Computed values

When Mn12AlGa3 (Im-3m) is calculated with PBEsol, the enthalpy of mixing ΔH_mix from the Pm-3m end members Mn3Ga and Mn3Al is 0.957 meV per atom.
We ran PBEsol on Mn12Al3Ga (Im-3m) and found that its enthalpy of mixing ΔH_mix from the Pm-3m end members Mn3Ga and Mn3Al is 0.716 meV per atom.